DFT results

## AuCu4Sn3 (#25)
r2SCAN meta-GGA results
lattice constant a: 4.167 Å
lattice constant b: 5.006 Å
lattice constant c: 6.915 Å

## SnGeSiO6 (#149), Li_i⁰ center, pure-element reservoirs, 27-atom supercell
DFT (PBEsol) results
formation energy: -0.4 eV

## La2PtSn2 (#12)
rev-vdW-DF2 results
calculated band gap: 0.0 eV

## ordered Cd0.5Zn0.5O (#12)
DFT (PBEsol) results
volume: 11 Å³ per atom

## NaAlPb2O6 (#146), Vac_Pb⁰ center (site 1 of 2), 40-atom simulation cell
DFT (PBEsol) results
net spin moment of the cell: 4.001 μB
largest spin moment on one atom: 0.532 μB

## delta′-dititanium nitride, Al_Ti center, 5% Al substitution
HSE06 hybrid DFT results
density of states within about 0.4 eV of the Fermi level: 0.304 states/eV per atom

## Hf3WAl8 (#160)
DFT (PBEsol) results
density of states within about 0.4 eV of the Fermi level: 0.485 states/eV per atom

## RbSr2BiO5(100) (#71), 8.5 Å thin film
r2SCAN meta-GGA results
surface energy: 0.7 J/m²

## YNbSn(100) (#129), 4.2 Å thin film
HSE06 hybrid DFT results
work function: 3.3 eV

## Hf5AlPb2(101) (#140), 4.9 Å thin film
DFT (PBEsol) results
density of states within about 0.2 eV of the Fermi level: 1.092 states/eV per atom

## Pd3Ag2Sn(010) (#65), 12.3 Å thin film
r2SCAN meta-GGA results
calculated band gap: 0.0 eV

## MgNbPd6 (P4/mmm), neutral Mg-on-Nb antisite, 32-atom cell
r2SCAN meta-GGA results
density of states within about 0.4 eV of the Fermi level: 0.653 states/eV per atom